Simulation summary

amorphous SiO2 surface with an OH density of 4.1 nm⁻², reaction O-H* + Ta(NMe2)5 → O-Ta(NMe2)4* + HNMe2 (Ta(NMe2)5 = pentakis(dimethylamido)tantalum) at a full inhibitor layer of bis(dimethylamino)dimethylsilane (bound by SiMe2(NMe2)2 + H* → SiC4H12N* + C2H7N; 2.1 per nm²), less one molecule per cell,, surface cell area 1.45 nm²; ωB97M-V//r2SCAN+rVV10 (remark: not checked against measurements; one patch of a glass that a learned potential made; the reference layer relaxed to a lower form; the slab has a lower form); transition-state energy (relative to the separated reactants): -0.51 eV; activation barrier (from the adsorbed state): 0.46 eV; shift of the transition-state energy by the inhibitor (inhibited less uninhibited surface, each at its best site): 0.65 eV; reaction energy (from the separated reactants to the adsorbed products): -1.43 eV; reaction energy (from the separated reactants to the separated products): -0.75 eV